Formula	Space group	Theory	Result
In2SnBi	P4mm	r2SCAN+rVV10	In 5s contribution to N(EF) in states per eV per In atom 0.13; In 5p contribution to N(EF) in states per eV per In atom 0.30; Sn 5s contribution to N(EF) in states per eV per Sn atom 0.085; Sn 5p contribution to N(EF) in states per eV per Sn atom 0.46; Bi 6s contribution to N(EF) in states per eV per Bi atom 0.033; Bi 6p contribution to N(EF) in states per eV per Bi atom 0.54
AlPt5Sc2	Pbam	DFT-r2SCAN	average interband ε₂ between 800 and 2500 nm 29
GaScSr2S5	Cmc2_1	DFT-r2SCAN	distance between the nearest gallium and sulfur atoms 2.22 Å; distance between the nearest scandium and sulfur atoms 2.47 Å; distance between the nearest strontium and sulfur atoms 2.97 Å
VSe2	P6_3/mmc	r2SCAN+rVV10	V 3d contribution to N(EF) in states per eV per V atom 0.55; Se 4p contribution to N(EF) in states per eV per Se atom 0.051
VTiCrSe4	Cm	DFT-r2SCAN	largest sphere-integrated spin magnetisation 2.83 μ_B
ordered Rb0.5K0.5TlBr2	P2/m	r2SCAN+rVV10	ΔHf -1.4 eV per atom
ZrZnCu2S4	I-42m	DFT-r2SCAN	ΔHf -1.0 eV per atom
Ga2Fe3La	P6/mmm	DFT-r2SCAN	n(Ga 4s) per atom summed over filled states 1.2; band center ε_4s − EF of occupied Ga states -6.94 eV; n(Ga 4p) per atom summed over filled states 2.4; band center ε_4p − EF of occupied Ga states -3.15 eV
La6IrPd3	P21/c	DFT-r2SCAN	volume per atom 30 Å^3/atom
BiCsTeO6	P312	DFT-r2SCAN	magnitude of CQ(Bi) 156 MHz; highest Bi NQR frequency 26.1 MHz; main component Vzz of the EFG tensor at Te 2.62 ×10²¹ V/m²; electric field gradient asymmetry η at the tellurium nucleus 0.00; main component Vzz of the EFG tensor at O 11.2 ×10²¹ V/m²; electric field gradient asymmetry η at the oxygen nucleus 0.97
La2Pt4Sn3Sb	P-4m2	DFT-r2SCAN	plasma frequency 4.27 eV; √⟨v_F²⟩ 5.63 ×10⁵ m/s; product of electrical resistivity ρ and carrier mean free path λ 16.0 ×10⁻¹⁶ Ω m²; ħω_p,min 3.02 eV; largest intraband plasma frequency 4.77 eV; figure of merit ρλ along the optimal transport axis 13.2 ×10⁻¹⁶ Ω m²
MnCr3P6Te2O24	P1	r2SCAN+U	opposite-spin valence band edge below the VBM 0.39 eV; opposite-spin conduction band edge above the CBM 0.49 eV
YSc2MgN	P4/mmm	DFT-r2SCAN	interband imaginary permittivity ε″ at 0.5 eV 20; interband imaginary permittivity ε″ at 0.75 eV 21; interband imaginary permittivity ε″ at 1 eV 20; interband imaginary permittivity ε″ at 1.25 eV 17; interband imaginary permittivity ε″ at 1.5 eV 15; interband imaginary permittivity ε″ at 2 eV 15
Pd2HgCsF8	P-1	DFT-r2SCAN	effective density of states at the valence band edge at 300 K 4.2e+20 cm⁻³; E(VB) − E(VB−1) in the spin channel of the valence-band maximum 0.32 eV; energy spacing ΔE between the α- and β-spin valence-band tops 0.46 eV
Bi3Ra4NaO12	Im-3m	DFT-r2SCAN	distance between the nearest bismuth and oxygen atoms 2.01 Å; distance between the nearest sodium and oxygen atoms 2.33 Å; distance between the nearest radium and oxygen atoms 3.06 Å
Ga2EuTe4	Cccm	r2SCAN+rVV10	magnitude of CQ(Ga) 4.18 MHz; highest Ga NQR frequency 2.23 MHz